Task: estimate the PBEsol+DMFT result for the (100) surface of SrRuFeGe2 [I-4m2] (6.1 Å film).
Answer: largest local d moment surviving at long times in the paramagnet 2.348 μB and largest instantaneous d-shell magnetic moment 2.629 μB

Task: estimate the PBEsol+DMFT result for Mn2Fe2Pd3Ni [F222].
Answer: largest local d moment surviving at long times in the paramagnet 3.749 μB and largest instantaneous d-shell magnetic moment 3.870 μB

Q: What does PBEsol+DMFT give for the neutral V_S defect in Ba1 Fe1 O8 S2 [P-3, trigonal] (36-atom cell)?
A: The largest local d moment surviving at long times in the paramagnet is 4.020 μB and the largest instantaneous d-shell magnetic moment is 4.127 μB.

Task: estimate the PBEsol+DMFT result for the (100) face of Co-Pd-Ni compound CoPd3Ni4 [I4/mmm, tetragonal] (7.4 Å film).
Answer: largest local d moment surviving at long times in the paramagnet 1.854 μB and largest instantaneous d-shell magnetic moment 1.953 μB

Q: What does PBEsol+DMFT give for the (10-10) face of Ti-Ir-Co compound Ti3IrCo2 [P-3m1, trigonal] (3.7 Å film)?
A: The largest local d moment surviving at long times in the paramagnet is 0.214 μB, the largest instantaneous d-shell magnetic moment is 1.619 μB and the ratio of the quasiparticle effective mass to the band mass is 1.234.

Task: estimate the PBEsol+DMFT result for a neutral Y vacancy in YFeGe2 [R-3m] (32-atom cell) (remark: not the ground state).
Answer: largest local d moment surviving at long times in the paramagnet 1.491 μB and largest instantaneous d-shell magnetic moment 2.173 μB

Q: What does PBEsol+DMFT give for the Nb-Mn-Al compound Nb2Mn3Al [P6_3/mmc, hexagonal]?
A: The largest local d moment surviving at long times in the paramagnet is 0.898 μB and the largest instantaneous d-shell magnetic moment is 2.171 μB.

Task: estimate the PBEsol+DMFT result for the Ga_V defect in S2 Se2 Sn1 V1 [P-3m1, trigonal] (1 in 4).
Answer: largest local d moment surviving at long times in the paramagnet 0.602 μB and largest instantaneous d-shell magnetic moment 1.897 μB

Task: estimate the PBEsol+DMFT result for the Co-Ir compound Co5Ir7 [Cmmm, orthorhombic].
Answer: largest local d moment surviving at long times in the paramagnet 0.618 μB, largest instantaneous d-shell magnetic moment 1.589 μB and ratio of the quasiparticle effective mass to the band mass 1.562

Q: What does PBEsol+DMFT give for the (100) surface of FeRhCu2 [I-4m2] (5.5 Å film)?
A: The largest local d moment surviving at long times in the paramagnet is 2.858 μB and the largest instantaneous d-shell magnetic moment is 2.974 μB.

Task: estimate the PBEsol+DMFT result for Cr substituting for Lu in M-type LuTaO4 [C2/c] (1 in 4).
Answer: largest local d moment surviving at long times in the paramagnet 2.959 μB and largest instantaneous d-shell magnetic moment 3.085 μB

Q: What does PBEsol+DMFT give for the In_Au defect in Ta-Fe-Au compound TaFe4Au [F-43m, cubic] (1 in 4)?
A: The largest local d moment surviving at long times in the paramagnet is 1.329 μB and the largest instantaneous d-shell magnetic moment is 2.153 μB.

Task: estimate the PBEsol+DMFT result for ordered MoOI3.5Cl0.5 [P1, triclinic].
Answer: largest local d moment surviving at long times in the paramagnet 0.215 μB, largest instantaneous d-shell magnetic moment 1.750 μB and ratio of the quasiparticle effective mass to the band mass 1.094

Q: What does PBEsol+DMFT give for the Sr-Rh-Ga compound SrRhGa [P4/nmm, tetragonal]?
A: The largest local d moment surviving at long times in the paramagnet is 0.000 μB, the largest instantaneous d-shell magnetic moment is 1.114 μB and the ratio of the quasiparticle effective mass to the band mass is 1.029.

Q: What does PBEsol+DMFT give for the Pt-Ni-Cu compound Pt5Ni4Cu [P4/mmm, tetragonal]?
A: The largest local d moment surviving at long times in the paramagnet is 0.336 μB and the largest instantaneous d-shell magnetic moment is 1.064 μB.

Task: estimate the PBEsol+DMFT result for the neutral V_Cr defect in Cr-Al compound CrAl7 [Fm-3m, cubic] (32-atom cell).
Answer: largest local d moment surviving at long times in the paramagnet 2.748 μB and largest instantaneous d-shell magnetic moment 3.197 μB